* amorphous Si3N4 with surface densities of 4.3 NH2 and 4.3 NH per nm², bis(diethylamino)silane adsorbed, supercell area 2.33 nm², p_gas = 10 Pa: transition-state theory on rev-vdW-DF2//r2SCAN+rVV10 (remark: not checked against measurements; one patch of a glass that a learned potential made; the slab has a lower form) log10 of the equilibrium fractional coverage by the intact molecule, ignoring reactions (250 °C) -7.9
* amorphous SiO2 surface bearing 4.1 OH groups per nm², (1,3-cyclohexadiene)(p-cymene)ruthenium adsorbed on a full inhibitor layer of bis(dimethylamino)dimethylsilane (bound by SiMe2(NMe2)2 + H* → SiC4H12N* + C2H7N; 2.1 per nm²), less one molecule per cell,, supercell area 1.45 nm², p_gas = 10 Pa: transition-state theory on HSE06-D3(BJ)//r2SCAN+rVV10 (remark: not checked against measurements; one patch of a glass that a learned potential made; the reference layer relaxed to a lower form; the slab has a lower form; with estimated vibrations) log10 of the equilibrium fractional coverage by the intact molecule, ignoring reactions (250 °C) -5.9
* bare (0001) face of ruthenium, HfI4 adsorbed on a full inhibitor layer of butanethiol (bound by BuSH → C4H9S* + ½ H2; 5.7 per nm²), less one molecule per cell,, supercell area 1.57 nm², p_gas = 10 Pa: transition-state theory on rev-vdW-DF2//r2SCAN+rVV10 (remark: not checked against measurements; it binds more strongly between the inhibitors; rates may be too high at low temperature; with estimated vibrations) log10 of the equilibrium fractional coverage by the intact molecule, ignoring reactions (250 °C) -8.8
* bare (110) face of tungsten, TaCl5 adsorbed, supercell area 1.13 nm², p_gas = 10 Pa: transition-state theory on r2SCAN+rVV10 log10 of the equilibrium fractional coverage by the intact molecule, ignoring reactions (250 °C) 0.0
* amorphous Al2O3 surface bearing 7.2 OH groups per nm², trimethylgallium adsorbed on a full inhibitor layer of (dimethylamino)trimethylsilane (bound by SiMe3(NMe2) + H* → SiC3H9* + C2H7N; 2.7 per nm²), less one molecule per cell,, supercell area 1.11 nm², p_gas = 10 Pa: transition-state theory on HSE06-D3(BJ)//r2SCAN+rVV10 (remark: not checked against measurements; one patch of a glass that a learned potential made; the slab has a lower form; with estimated vibrations) log10 of the equilibrium fractional coverage by the intact molecule, ignoring reactions (250 °C) -3.1